compound, space group, functional, atomic volume [A^3/atom]
PbFCl-type LaSeF, P4/nmm, r2SCAN, 20.6
HfIr2Be, Fm-3m, r2SCAN, 14.5
orthorhombic vanadium dioxyfluoride, "Cmcm, no. 63", r2SCAN, 12.5
tetragonal ScMgPdCu, "P4/nmm, no. 129", PBEsol, 16.3